compound, symmetry, method, crystallographic density Dx [g/cc], ΔE vs. competing phases [meV atom⁻¹], cohesive energy Ec [eV/atom]
monoclinic lanthanum vanadium oxide (LaV3O9), #11, r2SCAN meta-GGA, 4.19, 14, 6.18